{"formula": "amorphous GaZnO_x (Ga/Zn = 2/1)", "case": "Ga atom (bonded to 4 O; 3.94 Å from the defect) at interstitial H (charge +1; as a hydroxyl; nearest metals Ga at 2.3 Å, Zn at 2.4 Å, Ga at 2.5 Å, Ga at 2.5 Å and Zn at 2.6 Å)", "xc": "HSE06 on r²SCAN geometries", "remark": "such values missed their lab check; a learned potential made the glass", "C_Q(⁷¹Ga) [MHz]": -23.0}
{"formula": "a-InGaZnO (In:Ga:Zn = 1:4:1)", "case": "Ga atom (bonded to 4 O; 3.02 Å from the defect) at interstitial H (charge +1; as a hydroxyl; nearest metals Ga at 2.3 Å, Zn at 2.4 Å, Zn at 2.4 Å, Ga at 2.7 Å and Ga at 3.0 Å)", "xc": "HSE06 on r²SCAN geometries", "remark": "such values missed their lab check; a learned potential made the glass", "C_Q(⁷¹Ga) [MHz]": -19.9}
{"formula": "amorphous In-Ga oxide (In:Ga = 1:5)", "case": "Ga atom (neighbours O at 1.81, 1.83, 1.86 and 1.87 Å; nearest metal Ga at 3.02 Å; 2.45 Å from the defect) at interstitial H (charge +1; as a hydroxyl; nearest metals Ga at 2.4 Å, Ga at 2.5 Å, Ga at 2.6 Å, Ga at 3.0 Å and Ga at 3.4 Å)", "xc": "DFT-r2SCAN", "remark": "such values missed their lab check; a learned potential made the glass", "C_Q(⁷¹Ga) [MHz]": 14.7, "electric field gradient asymmetry parameter": 0.83}
{"formula": "amorphous Ga2O3 (a-Ga2O3)", "case": "Ga atom (bonded to 4 O; 2.72 Å from the defect) at an O vacancy holding two H (charge +2; as one H on metal and a hydroxyl; the missing O was bonded to 3 Ga; nearest metals Ga at 1.9 Å, Ga at 2.3 Å, Ga at 2.5 Å, Ga at 2.7 Å and Ga at 2.9 Å)", "xc": "HSE06 on r²SCAN geometries", "remark": "such values missed their lab check; a learned potential made the glass", "C_Q(⁷¹Ga) [MHz]": 9.5}